When a Ta substitutional on Yb in YbRhIn5 (P4/mmm) (1/4 substitution) is calculated with optPBE-vdW (remark: doubtful), the average DOS within approximately ±0.4 eV of the Fermi level is 0.372 states/eV per atom.
We ran vdW-DF2 on the neutral B self-interstitial in FeAl2B2 (P4/mbm) (40-atom cell, chemical potentials of the pure elements) (remark: doubtful: it includes the strain energy of another functional's geometry) and found that its E_f is 2.5 eV.